DFT results

Compound  System  Method  Remark  Zero-point vibrational correction to the heat of solution at the most favorable site, from F₂ gas [eV]
an extra F atom in amorphous W4N  mean over cells  r2SCAN  not checked against measurements; a most stable site has a host atom moved to another place, and a lower one may have been missed; the glass itself settled at a site, which makes this unsure; a cell of the glass isn't fully settled; a learned potential made the glass  0.03